Sc3Pd2Cu [P-3m1], (10-10) surface, 11.9 Å film by HSE06 -> work function 3.29 eV